{"compound": "a-InGaZnO (In:Ga:Zn = 1:3:2)", "system": "O atom (bonded to 2 Ga and 1 Zn; 2.83 Å from the defect) at interstitial H (charge -1; as H on metal; nearest metals In at 1.8 Å, Zn at 2.2 Å, Zn at 2.9 Å, Zn at 2.9 Å and Ga at 3.1 Å)", "method": "LAK on r²SCAN geometries", "remark": "such values missed their lab check; a learned potential made the glass; usually not the lowest form at this charge; includes a lasting rearrangement of the glass", "¹⁷O QCC (C_Q) [MHz]": 5.00}
{"compound": "clean RuAl(110)", "system": "surface Al atom (bonded to 6 Ru and 2 Al, and to O of the adsorbate; 0.1 Å above the adsorbate-free surface's top heavy atom) beside intact adsorbed HCOOH, coverage 1.00 × 10¹⁴ cm⁻²", "method": "r²SCAN ΔSCF on r²SCAN+rVV10 geometries", "remark": "its lab check passed, but had no case like this; at best metastable, as a reacted form is lower", "Al 2p3/2 relative binding energy (substrate line set to zero) [eV]": 0.67, "initial-state part of BE(Al 2p3/2) − BE(substrate Al 2p3/2) [eV]": 0.74, "final-state component of the Al 2p3/2 CLS (referenced to the substrate line) [eV]": -0.07}